Calculations on a surface Ti atom (bonded to 5 N, and to O of the adsorbate; 0.1 Å below the adsorbate-free surface's top heavy atom) beside intact adsorbed SiMe3(OEt) on clean TiN(100) slab (0.86 nm⁻² coverage) with r2SCAN ΔSCF on r2SCAN+rVV10 geometries (remark: its lab check passed, but had no case like this; its calibration, in a metal, may not carry over) yield a Ti 2p3/2 binding energy (referenced to the Fermi level, calibrated to one measured line) of 454.92 eV.

With RPBE ΔSCF on r2SCAN+rVV10 geometries, we obtain for a surface Ti atom (bonded to H and 8 Si, and to C and Mg of the adsorbate; level with the adsorbate-free surface's top heavy atom) beside intact adsorbed MgCp2 on bare C54-TiSi2(001) (coverage 0.64 per nm²) (remark: its lab check passed, but had no case like this; the thin slab distorts; the surface is metastable, as it has a lower form; partly dissociated, with a bond stretched by over 18%; its calibration, in a metal, may not carry over) a Ti 2p3/2 binding energy (referenced to the Fermi level, calibrated to one measured line) of 453.96 eV.